Calculated properties

SrScRh3Sn2 in P4/nmm
functional: r2SCAN+rVV10
shear modulus G: 49 GPa
modulus of elasticity in tension: 123 GPa